{"compound": "loss of H⁻ from C₂F₅CH₂OH on gas-phase electron attachment to leave neutral CF₃CF₂CH₂O", "system": "parent molecule: 2,2,3,3,3-pentafluoro-1-propanol", "method": "CCSD(T)//ωB97X-D3(BJ)", "remark": "not checked against measurements", "thermochemical threshold Eth(0 K) [eV]": 3.84}
{"compound": "adsorbed-state dissociation Co(CH₃N(CH₂)CH₂CH₂N(CH₃)CH₃)Cl₂* → CoCl₂* + CH₃N(CH₂)CH₂CH₂N(CH₃)CH₃* on CoSi₂(110) terminated by both Co and Si", "method": "rev-vdW-DF2", "remark": "this method puts whole depositions too far uphill", "reaction energy with each species adsorbed separately [eV]": 0.00}
{"compound": "vitreous GeO₂", "system": "reaction Ge-O + CH3OH → Ge-OCH3 + H-O of one molecule with one Ge-O bond, at one 1.76 Å bond picked as typical, with the attacked Ge bonded to 4 O, and the leaving O to 2 Ge at an angle of 116° to the bond", "method": "rev-vdW-DF2 on r2SCAN+rVV10 geometries", "remark": "not checked against measurements; a learned potential made the glass", "pre-reaction complex (PRC) formation energy from the free gas molecule and the empty glass host [eV]": 0.15}
{"compound": "hydroxylated α-cristobalite SiO₂(101) (single silanols, 4.9 OH/nm²)", "system": "band of the antisymmetric O-C stretch of CH bonded to two O (one mode per cell) at the reacting site after the step O-HfCl3* + HCOOH → O-HfCl2(O2CH)* + HCl (earlier: HfCl4 binds at O-H and loses Cl as HCl), 1.6 nm² cell", "method": "r2SCAN+rVV10", "remark": "such values missed their lab check in r2SCAN+rVV10; the product may have lower forms", "harmonic vibrational wavenumber ν̃ [cm⁻¹]": 1586, "harmonic band position after H → D exchange [cm⁻¹]": 1565}
{"compound": "ZnGaInO₄", "space_group": "P2/m", "system": "Li(Zn)-Fᵢ, Ga and Zn ordered in rows, charge +1, spin 3/2, about C1 symmetry, nucleus: F with 1 Li at 1.87 Å, 1 Ga at 1.92 Å and 1 Zn at 1.99 Å, part of the defect, 2.32 Å from the atom with the most spin", "method": "r2SCAN on HSE06 geometries", "remark": "in a test radical the isotropic part was over 25% off the all-electron value", "isotropic ¹⁹F hyperfine coupling constant [MHz]": 26.8, "anisotropic hf coupling A_aniso of ¹⁹F (A∥ = A_iso + 2A_aniso) [MHz]": -20.1}
{"compound": "a-InGaZnO (In:Ga:Zn = 1:1:2)", "system": "O atom (bonded to 2 In and 1 Zn; 3.68 Å from the defect) at an O vacancy (charge +2; the missing O was bonded to 2 In and 2 Zn; nearest metals Zn at 2.3 Å, In at 2.3 Å, In at 2.4 Å, Zn at 2.9 Å and Zn at 3.2 Å)", "method": "LAK on r2SCAN geometries", "remark": "such values missed their lab check; a learned potential made the glass; includes a lasting rearrangement of the glass", "NQCC C_Q for ¹⁷O [MHz]": 3.71}
{"compound": "metal-insulator-metal stack (amorphous SiO₂, Ru(0001) electrodes, O excess of 1.1 atoms/nm²)", "system": "added Si atom (bonded to 9 Ru at 2.48 to 2.82 Å; in the electrode's outer plane) at Si on Ru's site (in the electrode's outer plane) in a stack", "method": "r2SCAN meta-GGA", "remark": "one small model of the interface", "Bader atomic charge QB(Si) in the electronic ground state [e]": 0.28}
{"compound": "Al(CH₃)₃ adsorbed on Al-terminated Al₃Ta(110) precovered with 7.2 Br per nm²", "system": "1.4 nm² cell", "method": "rev-vdW-DF2", "remark": "this method missed its lab check on clean surfaces; the surface itself rearranges; the layer rearranges into a lower form than its reference; an adsorbed state may be short-lived; the layer has a lower arrangement that the search missed; may include a further rebuilding of the surface; it binds differently on the clean surface", "ΔΔE_ads vs. clean surface (positive = weaker binding) [eV]": 0.60}
{"compound": "non-crystalline In-Zn oxide of metal composition In:Zn = 1:1", "system": "O atom (bonded to 3 In and 1 Zn; 2.89 Å from the defect) at an O vacancy (charge +2; the missing O was bonded to 2 In and 2 Zn; nearest metals In at 2.1 Å, In at 2.2 Å, Zn at 2.4 Å, Zn at 2.7 Å and Zn at 3.3 Å)", "method": "HSE06 on r2SCAN geometries", "remark": "such values missed their lab check; a learned potential made the glass", "NQCC C_Q for ¹⁷O [MHz]": -2.53}
{"compound": "bare Ir(111)", "system": "surface Ir atom (bonded to 9 Ir, and to N of the adsorbate; 0.2 Å above the adsorbate-free surface's top heavy atom; one of 3 alike) beside intact adsorbed Ta(NtBu)(NEt2)3, coverage 0.63 per nm²", "method": "PBEsol ΔSCF on r2SCAN+rVV10 geometries", "remark": "its lab check passed, but had no case like this", "BE(Ir 4f7/2) relative to the Fermi edge with single-line experimental calibration [eV]": 60.62, "iridium 4f7/2 core-electron binding energy shift (ΔCEBE) from the same level in the substrate [eV]": -0.19}
{"compound": "amorphous In-Ga-Zn oxide (In:Ga:Zn = 2:3:1)", "system": "O atom (bonded to 1 In and 2 Ga; 2.79 Å from the defect) at an O vacancy holding one H (charge -1; as H on metal; the missing O was bonded to 1 In, 1 Ga and 1 Zn; nearest metals In at 1.8 Å, Zn at 2.1 Å, Ga at 2.3 Å, In at 3.2 Å and In at 3.3 Å)", "method": "LAK on r2SCAN geometries", "remark": "such values missed their lab check; a learned potential made the glass; it may ionize in a larger cell; metals trap two of the electrons, and in HSE06 such forms are almost never as stable as charge +1; includes a lasting rearrangement of the glass", "NQCC C_Q for ¹⁷O [MHz]": 5.11}
{"compound": "Mn_4 cluster on a 1T-PtSe₂ monolayer", "system": "lowest heaped or upright form", "method": "r2SCAN+rVV10", "remark": "its magnetic state differs between methods", "shortest intracluster Mn–Mn distance [Å]": 2.67, "d_min to surface Se [Å]": 2.51, "sum of the Bader charges of the cluster atoms [e]": 2.12, "total Hirshfeld spin moment of the cluster [Bohr magnetons]": 9.1, "adhesion energy from a single-point free-cluster reference at the supported geometry (positive if bound) [eV]": 4.81}
{"compound": "gas-phase dissociative electron attachment e⁻ + SbCl3(NMe3) → SbCl2(NMe3) + Cl⁻", "method": "ωB97M-V//ωB97X-D3(BJ)", "remark": "not checked against measurements", "thermochemical threshold Eth(0 K) [eV]": -0.10}
{"compound": "a-InGaZnO (In:Ga:Zn = 3:2:1)", "system": "Ga atom (bonded to 5 O; 2.73 Å from the defect) at interstitial H (charge -1; as a hydroxyl; nearest metals Zn at 2.4 Å, Zn at 2.6 Å, Ga at 2.7 Å, In at 2.7 Å and In at 3.0 Å)", "method": "r2SCAN meta-GGA", "remark": "such values missed their lab check; a learned potential made the glass; metals trap two of the electrons, and in HSE06 such forms are almost never as stable as charge +1; includes a lasting rearrangement of the glass", "⁷¹Ga QCC (C_Q) [MHz]": 8.8, "quadrupolar asymmetry": 0.53}
{"compound": "rock-salt MgO", "system": "Ti(Mg)-Hᵢ, charge -1, spin 1, about C3v symmetry, nucleus: O with 6 Mg at 2.07 to 2.13 Å, 4.72 Å from the atom with the most spin, mean of 6 alike", "method": "r2SCAN on HSE06 geometries", "electric quadrupole interaction constant eQV_zz/h of O-17 [MHz]": 0.62, "Voronoi spin population of the atom [electrons]": 0.001}
{"compound": "R3m InGaZnO₄ with 11.1% of the Ga atoms replaced by Se (1.4×10²¹ cm⁻³)", "system": "crystal with Ga and Zn in separate layers, periodic array of neutral dopants, at the undoped r2SCAN lattice, site symmetry m, no spin-orbit coupling", "method": "r2SCAN meta-GGA", "remark": "not checked against measurements; another form is close in energy, and other methods may prefer it; other states lie between the host-like edges", "theoretical change in the gap between the host-like VBM and CBM on doping [eV]": 0.394}